Simulation summary

Formula; Symmetry; Method; Result
calcium palladium antimonide (Ca8Pd2Sb); C2/m; r2SCAN meta-GGA; "interband ε2 at 3 eV 6.1; interband ε2 at 5 eV 4.0"
ScPTe; Pmmn; r²SCAN+rVV10; "interband ε2 at 3 eV 13; interband ε2 at 5 eV 8.9"
Ag2PSe5; P1; r²SCAN+rVV10; "interband ε2 at 0.5 eV 19; interband ε2 at 0.75 eV 6.3; interband ε2 at 1 eV 5.4; interband ε2 at 1.25 eV 3.1; interband ε2 at 1.5 eV 3.2; interband ε2 at 2 eV 4.0"
CaZn5; Cmcm; r2SCAN meta-GGA; "interband ε2 at 0.5 eV 84; interband ε2 at 0.75 eV 48; interband ε2 at 1 eV 29; interband ε2 at 1.25 eV 24; interband ε2 at 1.5 eV 25; interband ε2 at 2 eV 28"
intermetallic YScMo2; P4mm; r2SCAN meta-GGA; "interband ε2 at 0.5 eV 81; interband ε2 at 0.75 eV 58; interband ε2 at 1 eV 41; interband ε2 at 1.25 eV 34; interband ε2 at 1.5 eV 31; interband ε2 at 2 eV 19"
strontium palladium platinum germanide (SrPdPtGe2); P4/nmm; r2SCAN meta-GGA; "interband ε2 at 3 eV 5.4; interband ε2 at 5 eV 5.8"
intermetallic SmCoGa4; Cmcm; r2SCAN meta-GGA; "interband ε2 at 3 eV 19; interband ε2 at 5 eV 9.2"
intermetallic Sc2Mg2IrIn6; P4/mmm; r2SCAN meta-GGA; "interband ε2 at 0.5 eV 61; interband ε2 at 0.75 eV 47; interband ε2 at 1 eV 31; interband ε2 at 1.25 eV 29; interband ε2 at 1.5 eV 33; interband ε2 at 2 eV 22"
cobalt gallium germanide (CoGaGe); Pnma; r2SCAN meta-GGA; "interband ε2 at 3 eV 13; interband ε2 at 5 eV 16"
η-phase (Nb3Ni2Si); -; r2SCAN meta-GGA; "interband ε2 at 0.5 eV 113; interband ε2 at 0.75 eV 91; interband ε2 at 1 eV 61; interband ε2 at 1.25 eV 38; interband ε2 at 1.5 eV 28; interband ε2 at 2 eV 23"
cubic ReO3; Pm-3m; r2SCAN meta-GGA; "interband ε2 at 3 eV 1.0; interband ε2 at 5 eV 4.8"
La2Al3Ge; P-6m2; r2SCAN meta-GGA; "interband ε2 at 3 eV 13; interband ε2 at 5 eV 9.5"
Zr2MoRh; Fm-3m; r2SCAN meta-GGA; "interband ε2 at 0.5 eV 53; interband ε2 at 0.75 eV 41; interband ε2 at 1 eV 36; interband ε2 at 1.25 eV 34; interband ε2 at 1.5 eV 39; interband ε2 at 2 eV 23"
intermetallic ScNi2In2; P4/nmm; r2SCAN meta-GGA; "interband ε2 at 0.5 eV 85; interband ε2 at 0.75 eV 49; interband ε2 at 1 eV 45; interband ε2 at 1.25 eV 29; interband ε2 at 1.5 eV 19; interband ε2 at 2 eV 19"
zinc zirconium nitride (ZnZr6N4); Cmcm; r2SCAN meta-GGA; "interband ε2 at 3 eV 10; interband ε2 at 5 eV 6.8"
intermetallic Y2PdPt; Pmc21; r2SCAN meta-GGA; "interband ε2 at 3 eV 11; interband ε2 at 5 eV 7.3"
AlHf4N2S; P-6m2; r2SCAN meta-GGA; "interband ε2 at 0.5 eV 51; interband ε2 at 0.75 eV 38; interband ε2 at 1 eV 32; interband ε2 at 1.25 eV 32; interband ε2 at 1.5 eV 21; interband ε2 at 2 eV 18"
Sr2InPbP; P21/m; r²SCAN+rVV10; "interband ε2 at 0.5 eV 0.14; interband ε2 at 0.75 eV 1.1; interband ε2 at 1 eV 12; interband ε2 at 1.25 eV 16; interband ε2 at 1.5 eV 15; interband ε2 at 2 eV 16"
La2Rh3In; R-3m; r2SCAN meta-GGA; "interband ε2 at 0.5 eV 42; interband ε2 at 0.75 eV 34; interband ε2 at 1 eV 35; interband ε2 at 1.25 eV 37; interband ε2 at 1.5 eV 29; interband ε2 at 2 eV 22"
intermetallic CaMg2Pt2; I4/mmm; r2SCAN meta-GGA; "interband ε2 at 3 eV 10; interband ε2 at 5 eV 3.7"
intermetallic NbV2Mo2; R-3m; r2SCAN meta-GGA; "interband ε2 at 3 eV 21; interband ε2 at 5 eV 14"
barium silver silicide (BaAg4Si2); Cmmm; r2SCAN meta-GGA; "interband ε2 at 3 eV 9.2; interband ε2 at 5 eV 5.5"
intermetallic HfPd5Al; P4/mmm; r2SCAN meta-GGA; "interband ε2 at 3 eV 21; interband ε2 at 5 eV 7.4"
BaAg8Zn4; I4/mmm; r2SCAN meta-GGA; "interband ε2 at 0.5 eV 102; interband ε2 at 0.75 eV 51; interband ε2 at 1 eV 35; interband ε2 at 1.25 eV 33; interband ε2 at 1.5 eV 21; interband ε2 at 2 eV 11"
intermetallic Ca6AgGa; I4/mmm; r2SCAN meta-GGA; "interband ε2 at 0.5 eV 69; interband ε2 at 0.75 eV 35; interband ε2 at 1 eV 22; interband ε2 at 1.25 eV 19; interband ε2 at 1.5 eV 11; interband ε2 at 2 eV 4.5"
Hf2MoZn2; Cmmm; r2SCAN meta-GGA; "interband ε2 at 0.5 eV 36; interband ε2 at 0.75 eV 30; interband ε2 at 1 eV 36; interband ε2 at 1.25 eV 27; interband ε2 at 1.5 eV 17; interband ε2 at 2 eV 12"
yttrium palladium zinc silicide (Y2Pd3ZnSi4); P-4m2; r2SCAN meta-GGA; "interband ε2 at 0.5 eV 58; interband ε2 at 0.75 eV 31; interband ε2 at 1 eV 21; interband ε2 at 1.25 eV 17; interband ε2 at 1.5 eV 14; interband ε2 at 2 eV 12"
calcium iridium silicide (CaIrSi2); Cmcm; r2SCAN meta-GGA; "interband ε2 at 3 eV 11; interband ε2 at 5 eV 6.4"
intermetallic Sr2ScZn3Sn4; P-4m2; r2SCAN meta-GGA; "interband ε2 at 0.5 eV 26; interband ε2 at 0.75 eV 17; interband ε2 at 1 eV 11; interband ε2 at 1.25 eV 14; interband ε2 at 1.5 eV 22; interband ε2 at 2 eV 20"
intermetallic ScPd6Zn; P4/mmm; r2SCAN meta-GGA; "interband ε2 at 3 eV 17; interband ε2 at 5 eV 5.9"
calcium silver germanide (Ca2AgGe2); P4/mbm; r2SCAN meta-GGA; "interband ε2 at 0.5 eV 21; interband ε2 at 0.75 eV 27; interband ε2 at 1 eV 15; interband ε2 at 1.25 eV 16; interband ε2 at 1.5 eV 22; interband ε2 at 2 eV 13"
Tl2SnTeSe; P21/m; r²SCAN+rVV10; "interband ε2 at 3 eV 21; interband ε2 at 5 eV 7.4"